First-principles data

ZrPdGe (P-6m2, hexagonal) by DFT (r2SCAN) → density of states within about 0.2 eV of the Fermi energy 0.379 states/eV per atom, mean Fermi velocity ⟨vF⟩ 5.219 10⁵ m/s, Drude ħω_p (rms average over x, y and z) 4.233 eV, basal-plane Drude plasma energy ħω_p 3.302 eV, c-axis Drude plasma frequency 5.653 eV, ρ0λ averaged over transport directions 16.62 10⁻¹⁶ Ω m²
CuAuIn4 (P4/mmm) by r2SCAN+rVV10 → density of states within about 0.2 eV of the Fermi energy 0.318 states/eV per atom
Hf2IrCu (Fm-3m, cubic), in the Hf2FeCu lattice by DFT (r2SCAN) → density of states within about 0.2 eV of the Fermi energy 0.597 states/eV per atom, mean Fermi velocity ⟨vF⟩ 4.455 10⁵ m/s
Co2NiAl3 (C2/m, monoclinic), (001)-plane biaxial strain: -1.5% by DFT-PBEsol → density of states within about 0.2 eV of the Fermi energy 0.423 states/eV per atom, energy relative to the unstrained structure 4.567 meV per atom, mean in-plane normal stress in the tension-positive convention -4.204 GPa
B2 RhAl (Pm-3m), -2% biaxial strain in the (110) plane by HSE03 → density of states within about 0.2 eV of the Fermi energy 0.191 states/eV per atom, mean Fermi velocity ⟨vF⟩ 7.277 10⁵ m/s, energy relative to the unstrained structure 14.53 meV per atom, mean in-plane normal stress in the tension-positive convention -9.357 GPa
ScIrRh6 (Fm-3m, cubic) by PBEsol+SOC → density of states within about 0.2 eV of the Fermi energy 0.908 states/eV per atom
Mg6AgZn (I4/mmm, tetragonal) by DFT (r2SCAN) → density of states within about 0.2 eV of the Fermi energy 0.326 states/eV per atom
BeMn3Te4 (P3m1, trigonal) by PBEsol+SOC (remark: not the ground state) → density of states within about 0.2 eV of the Fermi energy 0.579 states/eV per atom, largest local spin magnetic moment μ_spin 4.297 μ_B, highest atom-resolved orbital moment mL in absolute value 0.029 μ_B